First-principles data

In2Mg [I4/mcm] by optB88-vdW → density of states within about 0.2 eV of the Fermi level 0.432 states/eV per atom
ScAuAg [I4mm] by OFR2 → density of states within about 0.2 eV of the Fermi level 0.361 states/eV per atom, mean Fermi velocity 5.534 10⁵ m/s
Mg2ZrIn [P4/mmm] by HISS → density of states within about 0.2 eV of the Fermi level 0.458 states/eV per atom
V2ZrTiN4 [Cmmm] by LAK (remark: not the ground state; doubtful) → density of states within about 0.2 eV of the Fermi level 0.665 states/eV per atom
Zr2N [Pnnm] by PBEsol → density of states within about 0.2 eV of the Fermi level 0.520 states/eV per atom, Drude plasma energy (mean over directions) 4.009 eV, resistivity times mean free path, ρλ (mean over directions) 14.13 10⁻¹⁶ Ω m²
Ti2HfSb [P4/mmm], using the Ti2NbSb cell parameters by r2SCAN → density of states within about 0.2 eV of the Fermi level 1.019 states/eV per atom, mean Fermi velocity 2.585 10⁵ m/s, Drude plasma energy (mean over directions) 3.347 eV, Drude plasma energy (in the basal plane) 3.228 eV, Drude plasma energy (along c) 3.573 eV, resistivity times mean free path, ρλ (mean over directions) 12.90 10⁻¹⁶ Ω m²
In4LaY [F-43m] by r2SCAN → density of states within about 0.2 eV of the Fermi level 0.498 states/eV per atom
TiNbSi3C5 [P3m1] by HSE06 → density of states within about 0.2 eV of the Fermi level 0.296 states/eV per atom
CaLuS2 [R-3m] by LDA → density of states within about 0.2 eV of the Fermi level 0.300 states/eV per atom, mean Fermi velocity 7.295 10⁵ m/s
Mn2AlGe [I4mm], +2% uniaxial strain along [110] by LDA (remark: doubtful: the average over energy may be far from the value at the Fermi level itself, and can even change the other way) → density of states within about 0.2 eV of the Fermi level 0.635 states/eV per atom
Sc3Ir2In3 [P-62m] by vdW-DF-cx → density of states within about 0.2 eV of the Fermi level 0.613 states/eV per atom
Cr3Si-type Nb3Rh, -1% strain applied along the [110] axis by PBEsol → density of states within about 0.2 eV of the Fermi level 0.791 states/eV per atom, energy relative to the unstrained cell 1.102 meV/atom, uniaxial stress, positive in tension -2.138 GPa
WPt2Ni [Pmmm] by LDA → density of states within about 0.2 eV of the Fermi level 0.680 states/eV per atom, mean Fermi velocity 4.956 10⁵ m/s
BaCaAu2Ag2 [P-3m1], at 4 gigapascals by LDA (VWN) → density of states within about 0.2 eV of the Fermi level 0.298 states/eV per atom
SnSi5 [P3m1], using the GeSi5 cell parameters by LDA → density of states within about 0.2 eV of the Fermi level 0.122 states/eV per atom
LaNiN [P42/mmc] by r2SCAN → density of states within about 0.2 eV of the Fermi level 0.401 states/eV per atom, Drude plasma energy (mean over directions) 1.813 eV, Drude plasma energy (in the basal plane) 1.615 eV, Drude plasma energy (along c) 2.155 eV, resistivity times mean free path, ρλ (mean over directions) 45.02 10⁻¹⁶ Ω m², resistivity times mean free path, ρλ (in the basal plane) 51.29 10⁻¹⁶ Ω m²
TiCu3S4 [P-43m] by optB88-vdW (remark: doubtful: the average over energy may be far from the value at the Fermi level itself, and can even change the other way) → density of states within about 0.2 eV of the Fermi level 1.031 states/eV per atom
Rh2CdLi3 [Cmmm] by r2SCAN → density of states within about 0.2 eV of the Fermi level 0.420 states/eV per atom
Nb2V3Fe [R-3m], under biaxial strain of +1.5% in the (0001) plane by r2SCAN → density of states within about 0.2 eV of the Fermi level 0.793 states/eV per atom, energy relative to the unstrained cell 5.029 meV/atom, mean in-plane stress, positive in tension 3.725 GPa
L11 PtPd by LDA (VWN) → density of states within about 0.2 eV of the Fermi level 1.958 states/eV per atom, mean Fermi velocity 3.430 10⁵ m/s
YZr3 [P6_3/mmc] by HISS → density of states within about 0.2 eV of the Fermi level 0.611 states/eV per atom
SnGe [F-43m], under biaxial strain of -0.75% in the (110) plane by HSE06 → density of states within about 0.2 eV of the Fermi level 0.004 states/eV per atom
HfPd2Si [P63/mmc] by GAM → density of states within about 0.2 eV of the Fermi level 0.624 states/eV per atom
TiAl3-type Pd3In [I4/mmm], at 5 GPa by HSE06 → density of states within about 0.2 eV of the Fermi level 0.269 states/eV per atom, mean Fermi velocity 9.477 10⁵ m/s
Nb2Cr3Mo [R-3m], under biaxial strain of -0.5% in the (0001) plane by HSE06 → density of states within about 0.2 eV of the Fermi level 0.564 states/eV per atom, energy relative to the unstrained cell 0.675 meV/atom, mean in-plane stress, positive in tension -1.736 GPa
VNiC [P-62m], using the TiNiC cell parameters by LDA+SOC → density of states within about 0.2 eV of the Fermi level 0.981 states/eV per atom, largest spin moment on one atom 0.001 μB
Sc2TeS [P63/mmc], -3.6% biaxial strain in the (0001) plane, other dimensions held by r2SCAN → density of states within about 0.2 eV of the Fermi level 0.288 states/eV per atom, energy relative to the unstrained cell 35.13 meV/atom, mean in-plane stress, positive in tension -8.075 GPa
IrCu3 [Pmm2] by HISS → density of states within about 0.2 eV of the Fermi level 0.388 states/eV per atom
W2Ru3Cu3 [Amm2] by PBEsol → density of states within about 0.2 eV of the Fermi level 0.656 states/eV per atom, shear modulus (Hill average) 113.3 GPa, Young's modulus (Hill average) 299.3 GPa, Poisson's ratio (Hill average) 0.321, longitudinal speed of sound in a polycrystal 5.628 km/s, transverse speed of sound in a polycrystal 2.892 km/s
LaYAgCu [P4mm] by r2SCAN → density of states within about 0.2 eV of the Fermi level 0.784 states/eV per atom, mean Fermi velocity 4.213 10⁵ m/s, Drude plasma energy (mean over directions) 4.564 eV, Drude plasma energy (in the basal plane) 4.877 eV, Drude plasma energy (along c) 3.865 eV, resistivity times mean free path, ρλ (mean over directions) 12.72 10⁻¹⁶ Ω m²
Ta3C2 [R-3c] by SCAN+rVV10 → density of states within about 0.2 eV of the Fermi level 0.443 states/eV per atom
Sr2Cu2Zn [Immm] by optB86b-vdW → density of states within about 0.2 eV of the Fermi level 0.508 states/eV per atom